Calculated properties

[r2SCAN] cubic SnGaCo in F-43m, #216, tin-119 Mössbauer spectra: Sn isomer shift δ (vs. CaSnO3 or SnO2) = 1.65 mm/s, quadrupole splitting (QS) at the Sn site = 0.00 mm/s
[r2SCAN+rVV10] rhombohedral Sn3Y8AsTe4 in R-3m, #166, tin-119 Mössbauer spectra: Sn isomer shift δ (vs. CaSnO3 or SnO2) = 1.87 mm/s, quadrupole splitting (QS) at the Sn site = -0.10 mm/s, main component Vzz of the EFG tensor at Sn = 1.21 ×10²¹ V/m², Sn quadrupolar asymmetry parameter ηQ = 0.53